DFT results

Q: What does DFT (PBEsol) give for F interstitial in a monoclinic HfO2(010) stack sandwiched between TiN(001) electrodes, with 7.5 more O atoms per nm² (2.4 Å inside the electrode from interface 1, 9.4×10¹³ per cm²) (remark: one site in one model; the defect moves or rebonds away from this site)?
A: The Bader charge of the F atom is -0.85 e.